DFT results

crystal  symmetry  system  functional  remark  result
AsB$_5$N$_3$P  Imm2  +1.5% [001]/[100] shear strain  hybrid DFT (HSE06)  -  theoretical band gap 1.20 eV
LaMg  P4/nmm  -  DFT-PBEsol  -  phonon-limited resistivity at 300 K 51.4 μΩ cm
CsLi$_2$RbS$_4$Zn$_2$  C2  -  optB88-vdW  -  theoretical band gap 2.64 eV
BCo  Cmcm  +2.25% [010]/[100] shear strain  MACE-MPA-0 (machine-learned potential)  without LO-TO splitting  highest zone-center phonon 670 cm⁻¹
AuClCsI  Cm  -  WC  -  formation energy -0.99 eV per atom
CdGeK$_2$S$_4$  I$\bar{4}$  at the lattice parameters of K$_2$CdGeSe$_4$  DFT (r2SCAN)  without LO-TO splitting  highest zone-center phonon 348 cm⁻¹
MgZn$_5$  P$\bar{6}$m2  -  DFT (r2SCAN)  -  resistivity times mean free path, ρλ (along c) 11.61 10⁻¹⁶ Ω m²
In$_2$IrMg$_4$Pd  P$\bar{6}$m2  -  MACE-MPA-0 (machine-learned potential)  -  lowest optical phonon at the zone centre (negative if imaginary) 51.96 cm⁻¹
Hf4TaW3Si4  I-42m  -  PET-OMat-S (machine-learned potential)  -  volume 17.3 Å³ per atom
LiNa$_7$O$_4$  P$\bar{4}$3m  -  DFT (LDA)  -  formation energy -1.49 eV per atom
Zr2AgSi  P4/mmm  -  WC  -  formation energy -0.39 eV per atom
GaNiPdTi  F$\bar{4}$3m  -  DFT-PBEsol  without LO-TO splitting  highest zone-center phonon 227 cm⁻¹
AuLaYZn  P4mm  -  MACE-MPA-0 (machine-learned potential)  -  volume 25.1 Å³ per atom
AsCu$_2$LiS$_4$  I$\bar{4}$2m  -  DFT (r2SCAN)  -  volume 18.8 Å³ per atom
Cu$_4$PdSb  F$\bar{4}$3m  at a pressure of 4 GPa  hybrid DFT (HSE06)  -  theoretical band gap 0.00 eV
Ca$_2$OTe  I$\bar{4}$2d  -  DFT (LDA)  -  formation energy -2.38 eV per atom